Computed values

A vacant N site (Va_N) in β-zirconium nitride bromide was studied in DFT-HSE06 (remark: further charges may be stable), where its charge-state transition level (3+/2+) referenced to the VBM equals 0.45 eV, its charge-state transition level (3+/2+) under the CBM equals 1.92 eV, its charge-state transition level (2+/+) referenced to the VBM equals 0.85 eV and its charge-state transition level (2+/+) under the CBM equals 1.52 eV.